{"compound": "β-silicon nitride", "system": "Ti substituting for Si neighboring a H interstitial defect, charge 0, spin 1/2, about Cs symmetry, nucleus: N with 2 Si at 1.67 Å and 1 Ti at 1.91 Å, 1.91 Å from the atom with the most spin", "method": "DD-PBE0 on HSE06 geometries", "isotropic hyperfine parameter A_iso of ¹⁴N [MHz]": -4.79, "dipolar hyperfine coupling T of ¹⁴N (A∥ = A_iso + 2T) [MHz]": 1.03, "¹⁴N quadrupole coupling constant e²qQ/h [MHz]": 1.20, "spin density integrated over the atom's Voronoi cell [electrons]": 0.022}